First-principles data

At the r²SCAN+rVV10 level, the ligand transfer O* + MoF6 → O-MoF5* + F*, which hands F to a top Al atom (originally bonded to 3 O) on bare amorphous Al2O3 (1.11 nm² cell) (remark: one patch of a glass that a learned potential made) shows an equilibrium length of the newly formed F-Al bond in the optimized product structure of 1.65 Å and an equilibrium length of the newly formed Mo-O bond in the optimized product structure of 1.80 Å.